Formula, Symmetry, Case, Functional, Result
BaSrZnN2, I4mm, -, r²SCAN, "strongest infrared line wavenumber 235 1/cm; intensity of the strongest IR band 1220 km/mol; summed IR intensity ΣI_IR 4539 km/mol; ωLO,max 761 1/cm"
ZnO, P3m1, electron transport, r²SCAN + spin-orbit coupling, thermoelectric power at 600 K and a carrier density of 1e+18 cm⁻³ -374 μV K⁻¹; thermoelectric power at 600 K and a carrier density of 1e+19 cm⁻³ -188 μV K⁻¹; thermoelectric power at 600 K and a carrier density of 1e+20 cm⁻³ -65 μV K⁻¹
Na2PdCl4, P4/ncc, -, r²SCAN, square root of the per-axis mean-square displacement (MSD) of Na at 0 K 0.077 Å; square root of the per-axis mean-square displacement (MSD) of Pd at 0 K 0.045 Å; square root of the per-axis mean-square displacement (MSD) of Cl at 0 K 0.063 Å
Zn2OSe, I-42d, -, r²SCAN, square root of the per-axis mean-square displacement (MSD) of Zn at 298 K 0.098 Å; square root of the per-axis mean-square displacement (MSD) of O at 298 K 0.086 Å; square root of the per-axis mean-square displacement (MSD) of Se at 298 K 0.089 Å
Cs(NH3)NH2, Pnma, -, r²SCAN, largest phonon frequency in the Brillouin zone 3510 1/cm; average phonon frequency ⟨ω⟩ 1117 1/cm; Debye temperature θD from the average phonon frequency 2142 K; maximum phonon gap 1369 1/cm; E_ZPE 207.7 meV per atom; heat capacity per unit mass at constant volume and 298 K 0.636 J g⁻¹ K⁻¹
TlV3O8, P2_1/m, 300 K, r²SCAN, "κL,a 1.7 W/m-K; b-direction phonon thermal conductivity kph 1.3 W/m-K; lattice thermal conductivity κl in the c direction 0.46 W/m-K"
Ni3Si, Pm-3m, -, r²SCAN, average frequency weighted by the Ni partial VDOS 219 1/cm; average frequency weighted by the Si partial VDOS 276 1/cm
Ca4N2S, Cmcm, 300 K, r²SCAN, intragrain lattice thermal conductivity along a for a grain size of 100 nm 4.7 W/m-K; lattice thermal conductivity κL of an individual 100 nm crystallite along the b axis 2.6 W/m-K; c-axis κph within one 100 nm crystallite 2.8 W/m-K